According to PET-MAD-S 1.6 (machine-learned potential), NaCaLaH6 (P3) has a stiffness matrix element C44 of 37.49 GPa, a Poisson's ratio (Hill) of 0.168, a longitudinal wave velocity of the polycrystalline aggregate of 5.174 km/s, an aggregate shear-wave velocity VS of 3.269 km/s and a Debye temperature from elastic constants of 458.6 K. At the PET-OMat-S+D3(BJ) (machine-learned potential) level, PbSi4C5 (R3m) shows a stiffness matrix element C44 of 107.0 GPa, a Poisson's ratio (Hill) of 0.198, a longitudinal wave velocity of the polycrystalline aggregate of 8.139 km/s, an aggregate shear-wave velocity VS of 4.997 km/s and a Debye temperature from elastic constants of 724.3 K. According to PET-OMat-S (machine-learned potential), La2PtTe (R-3m) has a stiffness matrix element C44 of 23.78 GPa, a Poisson's ratio (Hill) of 0.330, a longitudinal wave velocity of the polycrystalline aggregate of 3.242 km/s, an aggregate shear-wave velocity VS of 1.632 km/s and a Debye temperature from elastic constants of 172.7 K. According to Stillinger-Weber (force field), Hg5S2Se2Te (R3m) has a stiffness matrix element C44 of 17.39 GPa, a Poisson's ratio (Hill) of 0.348, a longitudinal wave velocity of the polycrystalline aggregate of 3.110 km/s, an aggregate shear-wave velocity VS of 1.500 km/s and a Debye temperature from elastic constants of 165.7 K. At the PET-OMat-S (machine-learned potential) level, Cu₁₀CoNi (I4/mmm, tetragonal) shows a stiffness matrix element C44 of 83.94 GPa, a Poisson's ratio (Hill) of 0.341, a longitudinal wave velocity of the polycrystalline aggregate of 4.980 km/s, an aggregate shear-wave velocity VS of 2.446 km/s and a Debye temperature from elastic constants of 360.9 K. According to PBEsol, Ag₂TeF₆ (P3̄1m, trigonal) (remark: doubtful: it relaxed to a cell whose proportions differ from the given one's by over 8%) has a stiffness matrix element C44 of 4.63 GPa. According to PET-OMat-S (machine-learned potential), YCuP₂ (I4̄m2, tetragonal) has a stiffness matrix element C44 of 65.61 GPa, a Poisson's ratio (Hill) of 0.240, a longitudinal wave velocity of the polycrystalline aggregate of 5.994 km/s, an aggregate shear-wave velocity VS of 3.507 km/s and a Debye temperature from elastic constants of 443.8 K. According to PET-OMat-S+D3(BJ) (machine-learned potential), LiMgSb (P6₃mc, hexagonal) has a stiffness matrix element C44 of 14.76 GPa, a Poisson's ratio (Hill) of 0.328, a longitudinal wave velocity of the polycrystalline aggregate of 3.830 km/s, an aggregate shear-wave velocity VS of 1.936 km/s and a Debye temperature from elastic constants of 227.9 K. According to EAM (force field), Pd₃AgCu₂ (P3̄m1, trigonal) has a stiffness matrix element C44 of 35.36 GPa, a Poisson's ratio (Hill) of 0.377, a longitudinal wave velocity of the polycrystalline aggregate of 4.428 km/s, an aggregate shear-wave velocity VS of 1.966 km/s and a Debye temperature from elastic constants of 272.1 K. According to PET-OMat-S (machine-learned potential), Ga4NAs2Bi (I-42m) has a stiffness matrix element C44 of 52.53 GPa, a Poisson's ratio (Hill) of 0.251, a longitudinal wave velocity of the polycrystalline aggregate of 4.363 km/s, an aggregate shear-wave velocity VS of 2.515 km/s and a Debye temperature from elastic constants of 297.8 K. According to PET-OMAD-S (machine-learned potential), CsZnInBr₆ (P312, trigonal) has a stiffness matrix element C44 of 5.46 GPa, a highest Γ-point phonon frequency of the simulation cell of 193.0 1/cm, a Poisson's ratio (Hill) of 0.328, a longitudinal wave velocity of the polycrystalline aggregate of 2.384 km/s, an aggregate shear-wave velocity VS of 1.207 km/s and a Debye temperature from elastic constants of 121.7 K. According to HSE06, PdZnAgCu (P4mm, tetragonal) (remark: doubtful: it relaxed to a cell whose proportions differ from the given one's by over 8%) has a stiffness matrix element C44 of 62.09 GPa. According to PET-MAD-S 1.6 (machine-learned potential), Pd₅Zn (P6̄2m, hexagonal) has a stiffness matrix element C44 of 31.24 GPa, a Poisson's ratio (Hill) of 0.397, a longitudinal wave velocity of the polycrystalline aggregate of 4.343 km/s, an aggregate shear-wave velocity VS of 1.795 km/s and a Debye temperature from elastic constants of 247.1 K. At the PET-OMat-S (machine-learned potential) level, PdNiSn₄ (P4/mmm, tetragonal) shows a stiffness matrix element C44 of 7.75 GPa, a Poisson's ratio (Hill) of 0.436, a longitudinal wave velocity of the polycrystalline aggregate of 3.309 km/s, an aggregate shear-wave velocity VS of 1.111 km/s and a Debye temperature from elastic constants of 133.8 K. At the MACE-MPA-0 (machine-learned potential) level, BeMg3Se4 (I-42m) shows a stiffness matrix element C44 of 31.66 GPa, a Poisson's ratio (Hill) of 0.307, a longitudinal wave velocity of the polycrystalline aggregate of 5.024 km/s, an aggregate shear-wave velocity VS of 2.650 km/s and a Debye temperature from elastic constants of 303.7 K. At the WC level, AgAlTe₂ (silver aluminum telluride) (P4₂/m, tetragonal) shows a stiffness matrix element C44 of -1.70 GPa. According to MACE-MPA-0 (machine-learned potential), Y2RuZn (P4/mmm) has a stiffness matrix element C44 of 37.67 GPa, a Poisson's ratio (Hill) of 0.297, a longitudinal wave velocity of the polycrystalline aggregate of 4.200 km/s, an aggregate shear-wave velocity VS of 2.255 km/s and a Debye temperature from elastic constants of 270.2 K. According to PET-OMAD-S (machine-learned potential), MoSiSb (I4mm, tetragonal) has a stiffness matrix element C44 of 75.18 GPa, a Poisson's ratio (Hill) of 0.264, a longitudinal wave velocity of the polycrystalline aggregate of 5.590 km/s, an aggregate shear-wave velocity VS of 3.165 km/s and a Debye temperature from elastic constants of 411.7 K. At the MACE-MPA-0 (machine-learned potential) level, RbLi2As (R-3m) shows a stiffness matrix element C44 of 5.90 GPa and a Poisson's ratio (Hill) of 0.223. According to PBEsol, FeCoAl₂ (Fm3̄m, cubic) (at 5 GPa) has a stiffness matrix element C44 of 163.8 GPa, a Poisson's ratio (Hill) of 0.238, a longitudinal wave velocity of the polycrystalline aggregate of 7.936 km/s, an aggregate shear-wave velocity VS of 4.654 km/s and a Debye temperature from elastic constants of 689.4 K. According to PET-OMat-S (machine-learned potential), NbPdS2 (R-3m) has a stiffness matrix element C44 of 19.47 GPa, a Poisson's ratio (Hill) of 0.330, a longitudinal wave velocity of the polycrystalline aggregate of 4.943 km/s, an aggregate shear-wave velocity VS of 2.491 km/s and a Debye temperature from elastic constants of 316.4 K. According to PBEsol, BaNiZnF₆ (P312, trigonal) has a stiffness matrix element C44 of 31.11 GPa, a max. atomic spin moment ms of 1.674 Bohr magnetons, a Poisson's ratio (Hill) of 0.354, a longitudinal wave velocity of the polycrystalline aggregate of 4.628 km/s, an aggregate shear-wave velocity VS of 2.200 km/s and a Debye temperature from elastic constants of 298.1 K. At the PET-OMat-S (machine-learned potential) level, Pb3Cd2S2Se3 (R3m) shows a stiffness matrix element C44 of 23.44 GPa, a Poisson's ratio (Hill) of 0.336, a longitudinal wave velocity of the polycrystalline aggregate of 3.347 km/s, an aggregate shear-wave velocity VS of 1.663 km/s and a Debye temperature from elastic constants of 187.0 K. At the BEEF-vdW level, MgTaNi2 (Fm-3m) shows a stiffness matrix element C44 of 79.54 GPa, a Poisson's ratio (Hill) of 0.321, a longitudinal wave velocity of the polycrystalline aggregate of 4.993 km/s, an aggregate shear-wave velocity VS of 2.563 km/s and a Debye temperature from elastic constants of 352.4 K.